Computed values

Within transition-state theory on rev-vdW-DF2//r²SCAN+rVV10 (no better than guessing on published processes), the initial uptake of (benzene)(1,3-cyclohexadiene)ruthenium after the inhibitor butanethiol (100 Pa; a layer with a one-molecule gap in each cell wherever it stays) on uncovered TiN(100) compared with amorphous SiO2 having an OH density of 4.1 nm⁻² (gas-phase precursor at a pressure of 10 Pa) (remark: this method missed its lab check on sticking probabilities; first steps on ideal surfaces, not a film's selectivity; one patch of a glass that a learned potential made; the limits are for a further step that takes 1 s or no time; the slab has a lower form; this approach missed its lab check on selectivity; uptake on SiO2 may be too low; uptake on TiN(100) is rough) is found to have a lower bound of log10 of the TiN(100)-to-SiO2 uptake-rate ratio at 150 °C of -48.6, a lower bound of log10 of the TiN(100)-to-SiO2 uptake-rate ratio at 250 °C of -39.2, a lower bound of log10 of the TiN(100)-to-SiO2 uptake-rate ratio at 350 °C of -32.9, an upper bound on log10(r_TiN(100)/r_SiO2) at 150 °C of -45.3, an upper bound on log10(r_TiN(100)/r_SiO2) at 250 °C of -33.9 and an upper bound on log10(r_TiN(100)/r_SiO2) at 350 °C of -26.2.